Simulation summary

[r2SCAN+rVV10] bare Mo(110), inhibitor layer of diethyl disulfide (bound by Et2S2 → 2 C2H5S*), 1.54 nm² cell (remark: this method missed its lab check on layers' densities and losses): reaction energy per molecule for raising the grafting density from 0 to 0.7 nm⁻² = -5.86 eV, reaction energy per molecule for raising the grafting density from 0.7 to 1.3 nm⁻² = -5.68 eV, reaction energy per molecule for raising the grafting density from 1.3 to 2 nm⁻² = -5.39 eV, reaction energy per molecule for raising the grafting density from 2 to 2.6 nm⁻² = -4.63 eV, reaction energy per molecule for raising the grafting density from 2.6 to 3.3 nm⁻² = -3.17 eV
[optB88-vdW//r2SCAN+rVV10] bare tungsten(110), inhibitor layer of butylamine (bound by BuNH2 → C4H10N* + ½ H2), 1.48 nm² supercell (remark: r2SCAN+rVV10 missed its lab check on layers' densities and losses; this form may be reached only by further steps): reaction energy per molecule for raising the grafting density from 0 to 0.7 nm⁻² = -1.74 eV, reaction energy per molecule for raising the grafting density from 0.7 to 1.3 nm⁻² = -1.72 eV, reaction energy per molecule for raising the grafting density from 1.3 to 2 nm⁻² = -1.77 eV, reaction energy per molecule for raising the grafting density from 2 to 2.7 nm⁻² = -1.82 eV, reaction energy per molecule for raising the grafting density from 2.7 to 3.4 nm⁻² = -1.67 eV, reaction energy per molecule for raising the grafting density from 3.4 to 4 nm⁻² = -1.87 eV
[rev-vdW-DF2//r2SCAN+rVV10] bare Cu(111), inhibitor layer of acetone (bound by acetone → C3H5O* + ½ H2), 1.48 nm² cell (remark: r2SCAN+rVV10 missed its lab check on layers' densities and losses): reaction energy per molecule for raising the grafting density from 0 to 0.7 nm⁻² = 0.11 eV, reaction energy per molecule for raising the grafting density from 0.7 to 1.3 nm⁻² = 0.09 eV, reaction energy per molecule for raising the grafting density from 1.3 to 2 nm⁻² = 0.12 eV, reaction energy per molecule for raising the grafting density from 2 to 2.7 nm⁻² = 0.05 eV, reaction energy per molecule for raising the grafting density from 2.7 to 3.4 nm⁻² = -0.01 eV, reaction energy per molecule for raising the grafting density from 3.4 to 4 nm⁻² = 0.16 eV
[r2SCAN+rVV10 on rev-vdW-DF2 geometries] bare (001)-oriented monoclinic HfO2 surface, ordered monolayer of the carboxylic acid C13H26O2 (R-COOH → RCOO* + H*, R = dodecyl, H* on a surface anion) (remark: not checked against measurements; a small difference, which magnifies errors; at one density or more, includes a rearrangement of the surface): differential reaction energy per molecule from 2.53 to 3.79 molecules/nm² (negative = favorable) = -3.4 eV
[rev-vdW-DF2] α-quartz SiO2(0001) with 9.7 geminal silanols per nm², ordered monolayer of the silanetriol C4H12O3Si (O-H* + R-Si(OH)3 → O-Si(OH)2R* + H2O, R = butyl) (remark: not checked against measurements; the silanes aren't cross-linked; a small difference, which magnifies errors; at one density or more, includes a rearrangement of the surface): differential reaction energy per molecule from 3.25 to 4.87 molecules/nm² (negative = favorable) = -0.8 eV
[ωB97M-V//r2SCAN+rVV10] amorphous Al2O3 with 7.2 OH per nm², inhibitor layer of pyridine (bound by pyridine → pyridine*), 1.11 nm² cell (remark: r2SCAN+rVV10 missed its lab check on layers' densities and losses; one more molecule would fit; one patch of a glass that a learned potential made; the slab has a lower form): reaction energy per molecule for raising the grafting density from 0 to 0.9 nm⁻² = -1.48 eV, reaction energy per molecule for raising the grafting density from 0.9 to 1.8 nm⁻² = -0.98 eV